Q: What does r2SCAN give for the Si_i defect in orthorhombic In2Mo3O12?
A: The relaxation volume of one Si interstitial is -46.5 Å3 and the change in total cell magnetisation on addition of one silicon atom is 2 μ_B.

Task: estimate the r2SCAN result for interstitial Si in Fe2CoSn in F-43m.
Answer: relaxation volume of one Si interstitial 23.9 Å3 and change in total cell magnetisation on addition of one silicon atom 1.26 μ_B

Q: What does r2SCAN give for the Si_i defect in intermetallic Ca4Pd3Cu in Pmm2 (remark: with one Pd atom pushed out of its site)?
A: The relaxation volume of one Si interstitial is 20.6 Å3.